Computed values

rev-vdW-DF2 run on N(CH₃)₂(ads) → CH₃NCH₂(ads) + H(ads) on the Rh(111) surface (remark: not checked against measurements) finished: energy of reaction with all species adsorbed separately = -0.31 eV
DD-r2SCAN + one-dimensional multiphonon theory with HSE06 coupling run on alpha-Al₂O₃, native O interstitial, total magnetic moment 0 μB for q = 0 and 1 μB for q = -1 (remark: a lower electronic state was found; one charge is never the lowest (negative U); from an extrapolated curve; other routes probably dominate; such values missed their lab check badly, and real capture can be far faster) finished: direct MPE electron capture cross section at 300 K (initial charge 0) = 3.9e-19 cm²
HSE06 (partly with r2SCAN force constants) + T-matrix and Boltzmann transport run on beta-Si₃N₄, Al at the Si position, charge state -1, free-carrier scattering neglected, defect concentration 1 × 10²⁰ cm⁻³, T = 300 K, RTA (remark: the same calculation in r2SCAN missed its lab check on dopants that give free carriers; the defect's scattering is probably a little low; this method makes the pure crystal's conductivity far too high) finished: ν at 50% cumulative κ_L = 4.3 THz, MFP at the 50% point of the phonon thermal conductivity accumulation function = 310 nm
transition-state theory on optB88-vdW//r2SCAN+rVV10 run on Mo(110) (clean surface), Mo(CO)6 adsorbed on a full inhibitor layer of methanesulfonic acid (bound by MeSO3H → CH3SO3* + ½ H2; 5.9 per nm²), at a gas pressure of 10 Pa, in a 1.54 nm² simulation cell (remark: not checked against measurements; with estimated vibrations) finished: log10 of the equilibrium site occupancy (fraction of sites) by the intact molecule at 250 °C, neglecting reactions = -7.7
DD-PBE0 run on substitutional N on the O site in amorphous In-Ga-O (In:Ga = 1:5), O site, d(O–Ga) = 1.91, 2.06, 2.07 Å and d(O–In) = 2.33 Å in the defect-free cell (remark: a learned potential made the glass; not checked against measurements, and a related check on crystals missed; one site in one model) finished: incorporation energy of ½N₂ into the O vacancy (initial charge 0, final charge -1, Fermi energy at the CBM, negative if exothermic) = -1.26 eV, incorporation energy of ½N₂ into the O vacancy (initial charge +2, final charge -1, Fermi energy at the CBM, negative if exothermic) = -2.60 eV
ωB97M-V/SMD//B3LYP-D4 run on first transition state encountered when aqueous F⁻ breaks the Si-O bond of Si(OH)₃-OSiH₃ (a cluster representing SiO₂), 6 further explicit waters, etchant at 1 mol/L, associative path; at this point: Si-F forms finished: bond order (Wiberg) of the Si–O linkage to the departing fragment = 0.65, IAO charge on the central Si atom = 1.91 e, q_IAO(leaving O) = -1.03 e, Wiberg bond index of the forming Si–F bond = 0.19
rev-vdW-DF2 run on HfBr₄ on clean Cu(111), molecular adsorbate, areal density 1.14 nm⁻² (remark: the same calculation in r2SCAN+rVV10 missed its lab check) finished: E_ad (negative values indicate attraction to the surface) = -1.27 eV
r2SCAN+rVV10 run on polar orthorhombic (Pca21) Hf0.5Zr0.5O2 with La on 6.25% of the cation sites and compensating vacancies on 1.56% of the O sites, stress-free, one quasi-random Hf15Zr15La2O63 cell, lowest unconstrained path found for polarization reversal in 32 formula units finished: volume per cation at the transition state = 33.79 Å^3, calculated VBM–CBM gap (at the transition state) = 4.13 eV
r2SCAN+rVV10 run on Al₂SiO₅ in the amorphous state, reaction Si-O + H2O → Si-OH + H-O of one molecule with one Si-O bond, for a representative 1.66 Å bond between the Si under attack (bound to 4 O) and the leaving-group O (bound to 1 Si and 2 Al, at 106° and 116° to the bond) (remark: a learned potential made the glass; other bonds change too; the attacked bond doesn't fully break) finished: zero-point contribution to the energy of reaction (referenced to the isolated molecule and pristine glass) = 0.14 eV
HISS run on O vacancy with added H near the amorphous Al₂O₃/amorphous InGa₃Zn₂O₈ interface, 0.3 Å from interface 1 on the amorphous InGa₃Zn₂O₈ side (remark: one site in one model; one charge is only metastable; the passivant doesn't stay bonded at the defect; includes a wider rearrangement of the stack; its depth differs with its charge; the same calculation in HSE06 missed its lab check) finished: E(+3/+2) − E_V, with E_V of amorphous InGa₃Zn₂O₈ = 5.95 eV
r2SCAN+rVV10 on rescaled rev-vdW-DF2 geometries run on single Sn_Ir defect on a site 2.2 Å under the stepped (211) surface of Ir (remark: the same calculation in rev-vdW-DF2 missed its lab check on pure metals) finished: substitutional defect formation energy with chemical potentials from solid α-Sn and solid Ir = 0.23 eV, impurity segregation energy, E(this site) − E(same site type 4.6 Å deep) = -0.45 eV
HSE06-D3//r2SCAN+rVV10 run on W(NtBu)2(NMe2)2 adsorbed on hydroxylated anatase TiO2(001), with 4.7 terminal OH per nm², molecular adsorbate, areal density 0.39 nm⁻² (remark: not checked against measurements; the real surface's reconstruction is left out) finished: E_ad (negative values indicate attraction to the surface) = -1.81 eV